crystal & system & method & remark & result \\
\hline
InGaZnO4 in the amorphous phase & O atom (bonded to 1 In, 1 Ga and 2 Zn; 3.37 Å from the defect) at an O vacancy holding one H (charge +1; as H on metal; the missing O was bonded to 3 In and 1 Ga; nearest metals In at 2.1 Å, In at 2.2 Å, Ga at 2.3 Å, In at 2.3 Å and Ga at 3.3 Å) & LAK on r²SCAN geometries & such values missed their lab check; a learned potential made the glass & quadrupole coupling C_Q of ¹⁷O -2.80 MHz \\
a-InGaO (In:Ga = 3:1) & O atom (bonded to 2 In and 1 Ga; 3.39 Å from the defect) at an O vacancy holding one H (charge +1; as H on metal; the missing O was bonded to 2 In and 1 Ga; nearest metals Ga at 1.8 Å, In at 2.6 Å, In at 2.6 Å, Ga at 2.9 Å and In at 3.6 Å) & LAK on r²SCAN geometries & such values missed their lab check; a learned potential made the glass & quadrupole coupling C_Q of ¹⁷O 4.17 MHz \\
In-Ga-Zn oxide (amorphous, 5:1:3 metal atomic ratio) & O atom (bonded to 4 In; to 3 In without the defect; 3.86 Å from the defect) at an O vacancy holding two H (charge +2; as one H on metal and a hydroxyl; the missing O was bonded to 2 In and 1 Zn; nearest metals In at 2.0 Å, In at 2.1 Å, Zn at 2.3 Å, In at 3.2 Å and Zn at 3.3 Å) & LAK on r²SCAN geometries & such values missed their lab check; a learned potential made the glass & quadrupole coupling C_Q of ¹⁷O 1.84 MHz \\
In-Ga-Zn oxide (amorphous, 4:1:1 metal atomic ratio) & O atom (bonded to 2 In and 2 Zn; 2.95 Å from the defect) at an O vacancy holding one H (charge +1; as H on metal; the missing O was bonded to 4 In; nearest metals In at 2.0 Å, In at 2.3 Å, In at 2.6 Å, In at 2.6 Å and In at 3.5 Å) & HSE06 on r²SCAN geometries & such values missed their lab check; a learned potential made the glass; the sign means little, as η is near 1 & quadrupole coupling C_Q of ¹⁷O -3.53 MHz \\
In-Ga-Zn oxide (amorphous, 10:1:1 metal atomic ratio) & O atom (bonded to 2 In and 1 Ga; 2.38 Å from the defect) at an O vacancy holding two H (charge 0; as two H on metals; the missing O was bonded to 2 In, 1 Ga and 1 Zn; nearest metals Ga at 2.2 Å, Zn at 2.2 Å, In at 2.2 Å, In at 2.3 Å and In at 3.6 Å) & HSE06 on r²SCAN geometries & such values missed their lab check; a learned potential made the glass & quadrupole coupling C_Q of ¹⁷O 3.95 MHz \\
a-InGaO (In:Ga = 1:1) & O atom (bonded to 1 In and 2 Ga at 1.85 to 2.15 Å), pristine structure from quench run 2 & r²SCAN with semicore states & such values missed their lab check; a learned potential made the glass & quadrupole coupling C_Q of ¹⁷O 3.46 MHz \\
a-InGaO (In:Ga = 1:5) & O atom (bonded to 2 In and 2 Ga at 1.84 to 2.64 Å), pristine structure from quench run 2 & r²SCAN with semicore states & such values missed their lab check; a learned potential made the glass; the sign means little, as η is near 1 & quadrupole coupling C_Q of ¹⁷O -2.92 MHz \\
In-Ga-Zn oxide (amorphous, 2:2:1 metal atomic ratio) & O atom (bonded to 3 In and 1 Zn; 2.90 Å from the defect) at interstitial H (charge -1; as a hydroxyl; nearest metals Zn at 2.5 Å, In at 2.7 Å, Zn at 2.7 Å, In at 3.0 Å and Ga at 3.1 Å) & LAK on r²SCAN geometries & such values missed their lab check; a learned potential made the glass; metals trap two of the electrons, and in HSE06 such forms are almost never as stable as charge +1 & quadrupole coupling C_Q of ¹⁷O 1.54 MHz \\
In-Ga-Zn oxide (amorphous, 1:1:4 metal atomic ratio) & O atom (neighbours Zn at 1.92 Å (which has 4 O), Zn at 1.95 Å (4 O), In at 2.15 Å (6 O); 2.3 Å from the defect) at an O vacancy (charge +2; the missing O was bonded to 2 In, 1 Ga and 1 Zn; nearest metals In at 1.9 Å, Zn at 2.0 Å, Ga at 2.4 Å, In at 2.6 Å and Zn at 3.2 Å) & HSE06 on r²SCAN geometries & such values missed their lab check; a learned potential made the glass & quadrupole coupling C_Q of ¹⁷O 5.39 MHz; field-gradient asymmetry η 0.77 \\
In-Ga-Zn oxide (amorphous, 1:1:2 metal atomic ratio) & O atom (bonded to 4 Zn; 3.48 Å from the defect) at an O vacancy (charge +2; the missing O was bonded to 1 Ga and 2 Zn; nearest metals Zn at 1.9 Å, Zn at 2.1 Å, Ga at 2.6 Å, Ga at 3.1 Å and Zn at 3.2 Å) & HSE06 on r²SCAN geometries & such values missed their lab check; a learned potential made the glass & quadrupole coupling C_Q of ¹⁷O -1.76 MHz \\
amorphous In-Zn oxide (In:Zn = 5:1) & O atom (bonded to 3 In and 1 Zn; 3.35 Å from the defect) at an O vacancy holding two H (charge 0; as two H on metals; the missing O was bonded to 3 In; nearest metals In at 2.0 Å, In at 2.1 Å, In at 2.3 Å, In at 2.8 Å and In at 3.3 Å) & HSE06 on r²SCAN geometries & such values missed their lab check; a learned potential made the glass; the sign means little, as η is near 1 & quadrupole coupling C_Q of ¹⁷O 2.27 MHz \\
a-GaZnO (Ga:Zn = 1:2) & O atom (bonded to 4 Zn; 3.53 Å from the defect) at an O vacancy (charge 0; the missing O was bonded to 1 Ga and 2 Zn; nearest metals Ga at 1.5 Å, Zn at 1.6 Å, Zn at 2.0 Å, Ga at 3.1 Å and Zn at 3.6 Å) & r2SCAN & such values missed their lab check; a learned potential made the glass & quadrupole coupling C_Q of ¹⁷O 4.70 MHz; field-gradient asymmetry η 0.24 \\